We ran HSE06 on Zr2As (I4/mmm) (at 16 GPa) and found that its atomic volume is 18 Å3/atom.
We ran PET-MAD-S 1.6 (machine-learned potential) on RaCd2As2 (P-3m1, no. 164) (remark: without LO-TO splitting) and found that its top zone-centre optical mode is 154 cm-1.